Computed values

formula & space group & system & expt. & theory & remark & result \\
\hline
Sc2In2GaN5 & R3m & - & - & DFT-PBEsol & - & volume 11 Å³/atom \\
FeCo3S8 & R-3 & - & - & DFT-PBE & - & density of states within about 0.4 eV of the Fermi level 0.484 states/eV per atom; spin polarisation near the Fermi level 45.32 %; largest spin moment on one atom 0.723 μB \\
ordered Ge$_{0.5}$Si$_{0.5}$O$_2$ & C222$_1$ & on the lattice of SnSiO4 & - & DFT-PBE & - & mean electronic relative permittivity 2.366; long-wavelength refractive index (mean over directions) 1.538 \\
MoS$_3$TeW & P3m1 & - & - & GW (G0W0@LDA) & - & calculated smallest direct gap 1.617 eV \\
ordered Hf$_{0.5}$Zr$_{0.5}$N & P4/mmm & +2% uniaxial strain along [100], other dimensions held & - & DFT-PBEsol & - & calculated band gap 0.0 eV \\
IrPtSi$_4$ & P4/mmm & +4.5% shear strain between [100] and [001] & - & DFT-PBE & - & mean distance to the nearest neighbour 2.471 Å; shortest distance from Si to its first shell of neighbours 2.461 Å; longest distance from Si to its first shell of neighbours 2.944 Å \\
CoFeMnNi$_5$ & Pmm2 & +3.6% biaxial strain in the (001) plane, other dimensions held & - & DFT-PBEsol & - & mean distance to the nearest neighbour 2.489 Å; shortest distance from Fe to its first shell of neighbours 2.452 Å; longest distance from Fe to its first shell of neighbours 2.566 Å \\
SnGeSTe & R3m & +3.38% shear strain between [1-100] and [0001] & - & optB88-vdW & - & hole mass (harmonic mean over directions) 0.119 m_e \\
InGaP2 & P-4m2 & on the lattice of InGaAs2 & unstrained Ga0.5In0.5P (alloy, F-43m): band gap 1.85 eV (direct) & DFT-PBE & doubtful: the gap is so narrow that the bands may be crossed or inverted & calculated smallest direct gap 0.017 eV \\
C$_3$Nb$_2$Ta & R32 & - & - & revPBE & - & density of states within about 0.2 eV of the Fermi level 0.840 states/eV per atom \\
CaCr2F10 & C2 & - & - & PBE+U & - & net magnetic moment 0.0 μB/atom \\
MoPtSi & F-43m & - & - & PET-OMat-S (machine-learned potential) & - & lowest optical phonon at the zone centre (negative if imaginary) 188.7 cm⁻¹ \\